With LAK on r2SCAN geometries, we obtain for an H atom (of a hydroxyl; nearest O at 1.023 and 3.11 Å; its O has Zn at 1.95 Å (which has 4 O), Zn at 1.99 Å (4 O), Zn at 2.10 Å (4 O); H at 1.264 Å) at two interstitial H from a split H2 (charge 0; as one H on metal and a hydroxyl; the metals nearest to either H are In at 1.9 Å, Zn at 2.4 Å, Zn at 2.4 Å, Zn at 2.5 Å and Zn at 2.5 Å) in amorphous oxide with a metal composition of In:Ga:Zn = 2:1:2 (remark: such values missed their lab check, which had only other elements; a learned potential made the glass) a nuclear quadrupole coupling constant C_Q of ²H of 0.157 MHz and an electric field gradient asymmetry parameter of 0.05. With LAK on r2SCAN geometries, we obtain for an H atom (neighbours Ga at 1.66 Å (which has 4 O), Ga at 2.07 Å (5 O); nearest O at 2.46 and 2.68 Å) at an O vacancy holding two H (charge 0; as two H on metals; the missing O was bonded to 3 Ga; nearest metals Ga at 2.0 Å, Ga at 2.1 Å, Ga at 2.5 Å, Ga at 3.4 Å and In at 3.5 Å) in indium gallium oxide (amorphous, 1 In per 5 Ga) (remark: such values missed their lab check, which had only other elements; a learned potential made the glass) a nuclear quadrupole coupling constant C_Q of ²H of 0.051 MHz and an electric field gradient asymmetry parameter of 0.47. Calculations on an H atom (neighbours Zn at 1.66 Å (which has 3 O), In at 2.12 Å (4 O); nearest O at 2.50 and 2.57 Å) at an O vacancy holding one H (charge -1; as H on metal; the missing O was bonded to 2 In and 2 Zn; nearest metals In at 1.7 Å, Zn at 1.9 Å, In at 2.1 Å, Zn at 2.4 Å and Ga at 3.4 Å) in non-crystalline InGaZnO₄ formed by cooling at 3 kelvin per picosecond with r2SCAN (remark: such values missed their lab check, which had only other elements; a learned potential made the glass; it may ionize in a larger cell; metals trap two of the electrons, and in HSE06 such forms are almost never as stable as charge +1) yield a nuclear quadrupole coupling constant C_Q of ²H of 0.056 MHz and an electric field gradient asymmetry parameter of 0.11. With LAK on r2SCAN geometries, we obtain for an H atom (of a hydroxyl; nearest O at 1.015 and 1.52 Å; its O has Ga at 1.83 Å (which has 4 O), Zn at 2.11 Å (5 O), In at 2.47 Å (4 O)) at interstitial H (charge -1; as a hydroxyl; nearest metals Ga at 2.3 Å, Zn at 2.6 Å, Ga at 2.6 Å, In at 2.8 Å and In at 2.8 Å) in amorphous In-Ga-Zn oxide (In:Ga:Zn = 2:1:3) (remark: such values missed their lab check, which had only other elements; a learned potential made the glass; metals trap two of the electrons, and in HSE06 such forms are almost never as stable as charge +1; includes a lasting rearrangement of the glass) a nuclear quadrupole coupling constant C_Q of ²H of 0.152 MHz and an electric field gradient asymmetry parameter of 0.13. With HSE06 on r2SCAN geometries, we obtain for an H atom (of a hydroxyl; nearest O at 1.015 and 1.60 Å; its O has Ga at 1.85 Å (which has 4 O), Zn at 2.20 Å (4 O), In at 2.22 Å (5 O)) at interstitial H (charge +1; as a hydroxyl; nearest metals Ga at 2.5 Å, In at 2.7 Å, Zn at 2.7 Å, Zn at 2.7 Å and Zn at 2.9 Å) in amorphous oxide with a metal composition of In:Ga:Zn = 1:1:2 (remark: such values missed their lab check, which had only other elements; a learned potential made the glass) a nuclear quadrupole coupling constant C_Q of ²H of 0.161 MHz and an electric field gradient asymmetry parameter of 0.05. With HSE06 on r2SCAN geometries, we obtain for an H atom (neighbours In at 1.89 Å (which has 5 O), In at 2.02 Å (5 O), In at 2.18 Å (5 O); nearest O at 2.53 and 2.58 Å) at an O vacancy holding one H (charge +1; as H on metal; the missing O was bonded to 3 In and 1 Ga; nearest metals In at 2.2 Å, In at 2.2 Å, In at 2.2 Å, Ga at 2.3 Å and Ga at 4.0 Å) in indium gallium oxide (amorphous, 2 In per 1 Ga) (remark: such values missed their lab check, which had only other elements; a learned potential made the glass; the sign means little, as η is near 1) a nuclear quadrupole coupling constant C_Q of ²H of -0.036 MHz and an electric field gradient asymmetry parameter of 0.89. With LAK on r2SCAN geometries, we obtain for an H atom (neighbours Ga at 1.75 Å (which has 4 O), In at 1.95 Å (4 O); nearest O at 2.61 and 2.79 Å) at an O vacancy holding one H (charge +1; as H on metal; the missing O was bonded to 1 In, 1 Ga and 1 Zn; nearest metals Ga at 1.9 Å, In at 2.2 Å, Zn at 2.2 Å, Ga at 3.4 Å and Ga at 3.6 Å) in amorphous oxide with a metal composition of In:Ga:Zn = 1:4:1 (remark: such values missed their lab check, which had only other elements; a learned potential made the glass) a nuclear quadrupole coupling constant C_Q of ²H of 0.063 MHz and an electric field gradient asymmetry parameter of 0.21. Calculations on an H atom (of a hydroxyl; nearest O at 0.967 and 2.06 Å; its O has Zn at 1.92 Å (which has 4 O), Zn at 2.13 Å (4 O)) at interstitial H (charge -1; as a hydroxyl; nearest metals Zn at 2.5 Å, Zn at 2.6 Å, Zn at 2.7 Å, Zn at 2.7 Å and In at 2.9 Å) in indium zinc oxide (amorphous, 1 In per 3 Zn) with r2SCAN (remark: such values missed their lab check, which had only other elements; a learned potential made the glass; it may ionize in a larger cell; metals trap two of the electrons, and in HSE06 such forms are almost never as stable as charge +1; includes a lasting rearrangement of the glass) yield a nuclear quadrupole coupling constant C_Q of ²H of 0.288 MHz and an electric field gradient asymmetry parameter of 0.04.